First-principles data

Crystal  System  Method  Remark  Result
AlMe2Cl adsorbed on amorphous SiO2 with 2.1 OSiMe3 and 2.1 OH per nm²  associative (non-dissociative) adsorption at 0.69 nm⁻²  r2SCAN+rVV10  distant slab atoms move, so it may depend on the cell's size; one small patch, and a learned potential made the glass; the surface is metastable, as it has a lower form  deformation energy of the substrate 0.32 eV; ΔE_def of the adsorbate 0.35 eV; adsorbate-surface interaction energy relative to the deformed fragments -2.03 eV; ΔE_c,nl on adsorption (nonlocal dispersion term) -0.37 eV
β-phase Si₃N₄(0001) with 6.0 NH₂ and 6.0 NH per square nanometre and C₂H₆ adsorbed on it  associative (non-dissociative) adsorption at 0.67 nm⁻²  r2SCAN+rVV10  -  deformation energy of the substrate 0.00 eV; ΔE_def of the adsorbate 0.00 eV; adsorbate-surface interaction energy relative to the deformed fragments -0.23 eV; ΔE_c,nl on adsorption (nonlocal dispersion term) -0.15 eV
CF₂ adsorbed on OH-terminated amorphous Al₂O₃ (7.2 OH nm⁻²)  associative (non-dissociative) adsorption at 0.90 nm⁻²  r2SCAN+rVV10  one small patch, and a learned potential made the glass; the surface is metastable, as it has a lower form; at best metastable, as a reacted form is lower in r2SCAN+rVV10; a bond of the surface opens  deformation energy of the substrate 3.34 eV; ΔE_def of the adsorbate 0.31 eV; adsorbate-surface interaction energy relative to the deformed fragments -4.94 eV; ΔE_c,nl on adsorption (nonlocal dispersion term) -0.18 eV; ZPE change on adsorption 0.11 eV; top harmonic vibrational wavenumber of the adsorbate 1221 cm^-1
fluorinated m-HfO₂(1̄11) (18.3 F/nm²) with adsorbed TaCl₅  associative (non-dissociative) adsorption at 0.76 nm⁻²  r2SCAN+rVV10  partly dissociated, with a bond stretched by over 18%; the surface is metastable, as it has a lower form; a bond of the surface opens  deformation energy of the substrate 1.96 eV; ΔE_def of the adsorbate 1.34 eV; adsorbate-surface interaction energy relative to the deformed fragments -4.50 eV; ΔE_c,nl on adsorption (nonlocal dispersion term) -0.42 eV; ZPE change on adsorption 0.03 eV; top harmonic vibrational wavenumber of the adsorbate 417 cm^-1
BCl₃ on an isolated monolayer of MoS₂  associative (non-dissociative) adsorption at 0.72 nm⁻²  r2SCAN+rVV10  -  deformation energy of the substrate 0.00 eV; ΔE_def of the adsorbate 0.00 eV; adsorbate-surface interaction energy relative to the deformed fragments -0.36 eV; ΔE_c,nl on adsorption (nonlocal dispersion term) -0.27 eV; ZPE change on adsorption 0.01 eV; top harmonic vibrational wavenumber of the adsorbate 941 cm^-1
HF adsorbed on fluorinated rutile SnO2(110), with 4.7 terminal F and 4.7 bridging F per nm²  coverage 0.78 per nm², intact  r2SCAN+rVV10  -  deformation energy of the substrate 0.08 eV; ΔE_def of the adsorbate 0.01 eV; adsorbate-surface interaction energy relative to the deformed fragments -0.57 eV; ΔE_c,nl on adsorption (nonlocal dispersion term) -0.10 eV; ZPE change on adsorption 0.08 eV; top harmonic vibrational wavenumber of the adsorbate 3736 cm^-1
aniline adsorbed on TiN(111), with a full layer of O in the places of the next N, and H on one O in three  coverage 1.08 per nm², intact  r2SCAN+rVV10  an idealized termination  deformation energy of the substrate 0.07 eV; ΔE_def of the adsorbate 0.02 eV; adsorbate-surface interaction energy relative to the deformed fragments -1.00 eV; ΔE_c,nl on adsorption (nonlocal dispersion term) -0.42 eV
SiMe3(OMe) adsorbed on diamond(100)-(2×1), with one H on each dimer atom  associative (non-dissociative) adsorption at 0.99 nm⁻²  r2SCAN+rVV10  -  deformation energy of the substrate 0.00 eV; ΔE_def of the adsorbate 0.01 eV; adsorbate-surface interaction energy relative to the deformed fragments -0.43 eV; ΔE_c,nl on adsorption (nonlocal dispersion term) -0.34 eV
TiCl4 adsorbed on bare monoclinic ZrO2(001)  coverage 0.93 per nm², intact  r2SCAN+rVV10  the surface is metastable, as it has a lower form; at best metastable, as a reacted form is lower in r2SCAN+rVV10  deformation energy of the substrate 2.04 eV; ΔE_def of the adsorbate 2.30 eV; adsorbate-surface interaction energy relative to the deformed fragments -7.39 eV; ΔE_c,nl on adsorption (nonlocal dispersion term) -0.63 eV; ZPE change on adsorption 0.04 eV; top harmonic vibrational wavenumber of the adsorbate 825 cm^-1
NbCl5 adsorbed on Si0.5Ge0.5(100)-(2×1), with one H on each dimer atom  coverage 0.82 per nm², intact  r2SCAN+rVV10  one random arrangement of the alloy  deformation energy of the substrate 0.10 eV; ΔE_def of the adsorbate 0.17 eV; adsorbate-surface interaction energy relative to the deformed fragments -1.05 eV; ΔE_c,nl on adsorption (nonlocal dispersion term) -0.44 eV; ZPE change on adsorption 0.01 eV; top harmonic vibrational wavenumber of the adsorbate 421 cm^-1
GeH4 adsorbed on Ge(100)-(2×1), with one Cl on each dimer atom  coverage 0.78 per nm², intact  r2SCAN+rVV10  -  deformation energy of the substrate 0.00 eV; ΔE_def of the adsorbate 0.00 eV; adsorbate-surface interaction energy relative to the deformed fragments -0.14 eV; ΔE_c,nl on adsorption (nonlocal dispersion term) -0.10 eV; ZPE change on adsorption 0.02 eV; top harmonic vibrational wavenumber of the adsorbate 2180 cm^-1
HBr adsorbed on Co(0001) precovered with 1 ML H in fcc hollows  associative (non-dissociative) adsorption at 1.19 nm⁻²  r2SCAN+rVV10  -  deformation energy of the substrate 0.00 eV; ΔE_def of the adsorbate 0.00 eV; adsorbate-surface interaction energy relative to the deformed fragments -0.19 eV; ΔE_c,nl on adsorption (nonlocal dispersion term) -0.12 eV; ZPE change on adsorption 0.01 eV; top harmonic vibrational wavenumber of the adsorbate 2537 cm^-1
H2O adsorbed on bare tetragonal SrTiO3(001), TiO2-ended  coverage 0.83 per nm², intact  r2SCAN+rVV10  the real surface's reconstruction is left out  deformation energy of the substrate 0.13 eV; ΔE_def of the adsorbate 0.01 eV; adsorbate-surface interaction energy relative to the deformed fragments -1.15 eV; ΔE_c,nl on adsorption (nonlocal dispersion term) -0.11 eV; ZPE change on adsorption 0.10 eV; top harmonic vibrational wavenumber of the adsorbate 3712 cm^-1
Zr(NEtMe)4 adsorbed on bare CoSi2(111), ending in a Si-Co-Si trilayer  associative (non-dissociative) adsorption at 0.91 nm⁻²  r2SCAN+rVV10  -  deformation energy of the substrate 0.30 eV; ΔE_def of the adsorbate 3.44 eV; adsorbate-surface interaction energy relative to the deformed fragments -7.55 eV; ΔE_c,nl on adsorption (nonlocal dispersion term) -1.50 eV
HBr on an initially clean TiO₂(101) surface, anatase polymorph  associative (non-dissociative) adsorption at 0.86 nm⁻²  r2SCAN+rVV10  at best metastable, as a reacted form is lower in r2SCAN+rVV10  deformation energy of the substrate 0.04 eV; ΔE_def of the adsorbate 0.00 eV; adsorbate-surface interaction energy relative to the deformed fragments -0.48 eV; ΔE_c,nl on adsorption (nonlocal dispersion term) -0.15 eV; ZPE change on adsorption 0.03 eV; top harmonic vibrational wavenumber of the adsorbate 2598 cm^-1
atomic S adsorbate on dimer-reconstructed Si(100)-(2×1) carrying one Cl per dimer atom  adsorbate density 0.85 nm^-2  r2SCAN+rVV10  a bond of the surface opens  deformation energy of the substrate 1.81 eV; adsorbate-surface interaction energy relative to the deformed fragments -6.02 eV; ΔE_c,nl on adsorption (nonlocal dispersion term) -0.22 eV; ZPE change on adsorption 0.05 eV; top harmonic vibrational wavenumber of the adsorbate 537 cm^-1
Zr(NEtMe)4 adsorbed on bare MgO(100)  associative (non-dissociative) adsorption at 0.71 nm⁻²  r2SCAN+rVV10  -  deformation energy of the substrate 0.73 eV; ΔE_def of the adsorbate 1.37 eV; adsorbate-surface interaction energy relative to the deformed fragments -3.91 eV; ΔE_c,nl on adsorption (nonlocal dispersion term) -1.06 eV
BuNH2 adsorbed on Ru(0001), with a full layer of H in fcc hollows  associative (non-dissociative) adsorption at 0.99 nm⁻²  r2SCAN+rVV10  -  deformation energy of the substrate 0.25 eV; ΔE_def of the adsorbate 0.08 eV; adsorbate-surface interaction energy relative to the deformed fragments -1.10 eV; ΔE_c,nl on adsorption (nonlocal dispersion term) -0.50 eV
Al(NMe2)3 adsorbed on bare NiAl(110)  associative (non-dissociative) adsorption at 1.08 nm⁻²  r2SCAN+rVV10  -  deformation energy of the substrate 0.47 eV; ΔE_def of the adsorbate 2.41 eV; adsorbate-surface interaction energy relative to the deformed fragments -5.62 eV; ΔE_c,nl on adsorption (nonlocal dispersion term) -0.82 eV
Cl adatom on clean Ta(110)  adsorbate density 0.81 nm^-2  r2SCAN+rVV10  -  deformation energy of the substrate 0.11 eV; adsorbate-surface interaction energy relative to the deformed fragments -5.18 eV; ΔE_c,nl on adsorption (nonlocal dispersion term) -0.18 eV; ZPE change on adsorption 0.03 eV; top harmonic vibrational wavenumber of the adsorbate 259 cm^-1
PH₃/RuAl(110) adsorption system with a bare substrate  associative (non-dissociative) adsorption at 1.00 nm⁻²  r2SCAN+rVV10  at best metastable, as a reacted form is lower in r2SCAN+rVV10  deformation energy of the substrate 0.05 eV; ΔE_def of the adsorbate 0.02 eV; adsorbate-surface interaction energy relative to the deformed fragments -1.97 eV; ΔE_c,nl on adsorption (nonlocal dispersion term) -0.20 eV; ZPE change on adsorption 0.09 eV; top harmonic vibrational wavenumber of the adsorbate 2389 cm^-1
AlMe3 adsorbed on bare Cu2O(111)  coverage 0.81 per nm², intact  r2SCAN+rVV10  at best metastable, as a reacted form is lower in r2SCAN+rVV10  deformation energy of the substrate 0.69 eV; ΔE_def of the adsorbate 1.69 eV; adsorbate-surface interaction energy relative to the deformed fragments -4.80 eV; ΔE_c,nl on adsorption (nonlocal dispersion term) -0.41 eV
GeCl₄ adsorbate on the clean (111) surface of iridium  associative (non-dissociative) adsorption at 0.98 nm⁻²  r2SCAN+rVV10  partly dissociated, with a bond stretched by over 18%; at best metastable, as a reacted form is lower in r2SCAN+rVV10  deformation energy of the substrate 0.18 eV; ΔE_def of the adsorbate 3.75 eV; adsorbate-surface interaction energy relative to the deformed fragments -6.28 eV; ΔE_c,nl on adsorption (nonlocal dispersion term) -0.75 eV; ZPE change on adsorption -0.01 eV; top harmonic vibrational wavenumber of the adsorbate 410 cm^-1
NH2 adsorbed on a free monolayer of WS2  coverage 0.72 per nm², intact  r2SCAN+rVV10  -  deformation energy of the substrate 0.00 eV; ΔE_def of the adsorbate 0.00 eV; adsorbate-surface interaction energy relative to the deformed fragments -0.18 eV; ΔE_c,nl on adsorption (nonlocal dispersion term) -0.09 eV; ZPE change on adsorption 0.05 eV; top harmonic vibrational wavenumber of the adsorbate 3447 cm^-1